Computed values

Crystal  Symmetry  Functional  Result
ScZrZnIn  Pmmm  r2SCAN meta-GGA  elastic constant (C44) 40.2 GPa; elastic constant (C55) 77.8 GPa; elastic constant (C66) 82.4 GPa
InTe  R-3m  r²SCAN+rVV10  elastic constant (C11) 54.8 GPa; elastic constant (C12) 18.1 GPa; elastic constant (C13) 10.2 GPa; elastic constant (C33) 30.7 GPa; elastic constant (C44) 9.1 GPa; elastic constant (C14) 0.5 GPa
zirconium pyroarsenate  C2/c  r2SCAN meta-GGA  elastic constant (C44) 62.8 GPa; elastic constant (C55) 67.4 GPa; elastic constant (C66) 39.9 GPa; elastic constant (C15) -49.5 GPa; elastic constant (C25) 0.0 GPa; elastic constant (C35) -3.3 GPa
RuRh5B4  C2/m  r2SCAN meta-GGA  elastic constant (C11) 382 GPa; elastic constant (C12) 229 GPa; elastic constant (C13) 157 GPa; elastic constant (C22) 342 GPa; elastic constant (C23) 169 GPa; elastic constant (C33) 530 GPa
Sr6Ag2Al  Fmmm  r2SCAN meta-GGA  elastic constant (C44) 11.8 GPa; elastic constant (C55) 19.1 GPa; elastic constant (C66) 11.8 GPa
Ta6VPt  Pm-3  r2SCAN meta-GGA  elastic constant (C11) 412 GPa; elastic constant (C12) 125 GPa; elastic constant (C44) 90.4 GPa
MnPd10  C2/m  r2SCAN meta-GGA  elastic constant (C11) 267 GPa; elastic constant (C12) 153 GPa; elastic constant (C13) 110 GPa; elastic constant (C22) 225 GPa; elastic constant (C23) 151 GPa; elastic constant (C33) 268 GPa
davemaoite (monocalcium silicate)  Pm-3m  r2SCAN meta-GGA  elastic constant (C11) 391 GPa; elastic constant (C12) 170 GPa; elastic constant (C44) 229 GPa